Computed values

## Y-on-Al substitutional defect near the amorphous Al2O3/amorphous InGa3Zn2O8 heterointerface, site in the amorphous InGa3Zn2O8 film, 0.2 Å off interface 1, CN = 5 (O)
DFT (r2SCAN) results
remark: one site in one model; shallow levels aren't counted
charge state stable throughout the band gap of amorphous InGa3Zn2O8: 0.00 e